DFT results

When YScO3 (110) on TiAl (101) is calculated with r2SCAN+rVV10 (remark: this method missed its lab check), the out-of-plane electronic dielectric constant of the film is 4.36.
When MnSi3 on an a-HfO2 substrate is calculated with r2SCAN with HSE06 band edges (remark: a learned potential made the glass; doubtful), the hole injection barrier is 4.015 eV.
When W3Pt on an a-ZrO2 substrate is calculated with r2SCAN (remark: a learned potential made the glass; this method failed a lab check: effective work function on HfO₂), the Φ_m,eff is 4.189 eV.
We ran r2SCAN with hybrid band edges on the GaN/a-Ca0.6Be0.4O interface (remark: a learned potential made the glass; this method failed a lab check: barrier for electrons) and found that its electron barrier height is 1.358 eV.